Calculated properties

PBEsol+DMFT gives Ag$_2$Ba$_4$CCo$_2$N (No. 139) a largest lasting moment of a d shell in the paramagnet of 1.109 μB, a largest instantaneous moment of a d shell of 1.760 μB and a mass enhancement of the quasiparticles of 3.311.
PBEsol+DMFT gives Ru$_2$SiTa (No. 123) a largest lasting moment of a d shell in the paramagnet of 0.000 μB, a largest instantaneous moment of a d shell of 1.452 μB and a mass enhancement of the quasiparticles of 1.065.
PBEsol+DMFT predicts that CoGe2N2S2 (C2/m) (at 2 GPa) has a largest lasting moment of a d shell in the paramagnet of 0.276 μB, a largest instantaneous moment of a d shell of 1.332 μB and a mass enhancement of the quasiparticles of 1.351.
PBEsol+DMFT predicts that B$_2$CLuNi$_2$ (No. 139) (uniaxial [001] strain of +1%) has a largest lasting moment of a d shell in the paramagnet of 0.060 μB, a largest instantaneous moment of a d shell of 1.052 μB and a mass enhancement of the quasiparticles of 1.171.
PBEsol+DMFT gives CaFe$_2$Si$_2$ (No. 139) a largest lasting moment of a d shell in the paramagnet of 1.167 μB, a largest instantaneous moment of a d shell of 2.019 μB and a mass enhancement of the quasiparticles of 2.582.
PBEsol+DMFT gives ilmenite-type LiNbO$_3$ (No. 148) (+0.5% equibiaxial strain in (0001)) a largest lasting moment of a d shell in the paramagnet of 0.053 μB and a largest instantaneous moment of a d shell of 1.366 μB.
PBEsol+DMFT gives Cu2MnZrS4 (Fmm2) a largest lasting moment of a d shell in the paramagnet of 4.678 μB and a largest instantaneous moment of a d shell of 4.715 μB.
PBEsol+DMFT gives Cr$_2$Mn (No. 63) (-0.8% equibiaxial strain in (010)) a largest lasting moment of a d shell in the paramagnet of 0.418 μB, a largest instantaneous moment of a d shell of 1.995 μB and a mass enhancement of the quasiparticles of 1.378.